Computed values

According to DFT (r2SCAN), TaCoIr2 (P4/mmm, no. 123) has an imaginary part of the interband dielectric function at 3 eV of 35 and an imaginary part of the interband dielectric function at 5 eV of 11.
At the DFT (r2SCAN) level, ScTiB4 (Immm, no. 71) shows an imaginary part of the interband dielectric function at 0.5 eV of 12, an imaginary part of the interband dielectric function at 0.75 eV of 18, an imaginary part of the interband dielectric function at 1 eV of 8.1, an imaginary part of the interband dielectric function at 1.25 eV of 6.0, an imaginary part of the interband dielectric function at 1.5 eV of 11 and an imaginary part of the interband dielectric function at 2 eV of 18.